{"compound": "Sc₂LuAlO₆", "space_group": "P6̄m2, hexagonal", "method": "MACE-MPA-0+D3(BJ) (machine-learned potential)", "second-order elastic constant C44 [GPa]": 91.34, "VRH Poisson's ratio": 0.323, "speed of sound (longitudinal, polycrystalline) [km/s]": 6.909, "aggregate shear-wave velocity VS [km/s]": 3.531, "Debye characteristic temperature from elastic data [K]": 515.5}
{"compound": "In₅GaN₆", "space_group": "R3, rhombohedral", "method": "SevenNet-l3i5 (machine-learned potential)", "second-order elastic constant C44 [GPa]": 49.48, "VRH Poisson's ratio": 0.316, "Vickers hardness predicted by an empirical model [GPa]": 8.354, "speed of sound (longitudinal, polycrystalline) [km/s]": 5.593, "aggregate shear-wave velocity VS [km/s]": 2.899, "Debye characteristic temperature from elastic data [K]": 389.1}
{"compound": "copper (Cu)", "method": "rVV10", "second-order elastic constant C44 [GPa]": 74.89, "measured": "C44 75.4 GPa (fcc)"}
{"compound": "Pt₃Al", "space_group": "Pm3̄m, cubic", "method": "GGA-PBEsol", "second-order elastic constant C44 [GPa]": 130.8, "VRH Poisson's ratio": 0.314, "speed of sound (longitudinal, polycrystalline) [km/s]": 4.772, "aggregate shear-wave velocity VS [km/s]": 2.483, "Debye characteristic temperature from elastic data [K]": 339.0}
{"compound": "Mn2SSe", "space_group": "P3m1", "method": "MACE-MPA-0 (machine-learned potential)", "second-order elastic constant C44 [GPa]": 12.93}
{"compound": "Cu4Sn2SiGeO12", "space_group": "R3", "method": "MACE-MPA-0 (machine-learned potential)", "second-order elastic constant C44 [GPa]": 45.25, "VRH Poisson's ratio": 0.364, "speed of sound (longitudinal, polycrystalline) [km/s]": 6.462, "aggregate shear-wave velocity VS [km/s]": 2.985, "Debye characteristic temperature from elastic data [K]": 457.8}
{"compound": "gold (Au)", "method": "GGA-PBE", "second-order elastic constant C44 [GPa]": 36.52, "measured": "C44 40 GPa (single crystal)"}
{"compound": "Zr₈Al₄CN₃", "space_group": "P3̄m1, trigonal", "method": "PET-OMat-S (machine-learned potential)", "second-order elastic constant C44 [GPa]": 90.26, "VRH Poisson's ratio": 0.230, "speed of sound (longitudinal, polycrystalline) [km/s]": 6.525, "aggregate shear-wave velocity VS [km/s]": 3.865, "Debye characteristic temperature from elastic data [K]": 497.9}